K2Mg5AlPb2 (I4/mmm) was studied in DFT-r2SCAN, where its cell volume per atom equals 28.6 Å^3/atom.